DFT results

hybrid DFT (HSE06) gives ordered Hg0.25Cd0.5Zn0.25Sb in P21 a calculated band gap of 0.28 eV.
hybrid DFT (HSE06) predicts that (NO)(BF4) in P212121 has a calculated band gap of 5.22 eV.